First-principles data

Compound	Space group	Case	Functional	Remark	Result
HfC	-	(001) film, about 12 Å thick, with V for the outermost Hf	r2SCAN meta-GGA	doubtful	density of states within about 0.2 eV of the Fermi level 0.267 states/eV per atom
Ni3Sn	P63/mmc	-	optB88-vdW	doubtful	density of states within about 0.2 eV of the Fermi level 0.643 states/eV per atom
Mo2SSe2Te	P21/m	-	r2SCAN meta-GGA	-	mean electron effective mass 0.67 m_e
MgZr	R-3m	(11-20)-oriented surface, slab thickness = 6.1 Å	r2SCAN meta-GGA	-	density of states within about 0.2 eV of the Fermi level 1.187 states/eV per atom